| Formula | Case | Functional | Remark | Mean bond distance between the silicon atom and its first neighbours [Å] | Displacement of the Si atom from its ideal lattice site [Å] | Average bond length of the replaced host atom before doping [Å] |
|---|---|---|---|---|---|---|
| Si-doped AlSb (F-43m, 6.25% of Al sites substituted, 1.1×10²¹ cm⁻³) | dopants: neutral and periodic, lattice: undoped r2SCAN+rVV10, site symmetry: -43m | r²SCAN | not checked against measurements | 2.663 | 0.00 | 2.667 |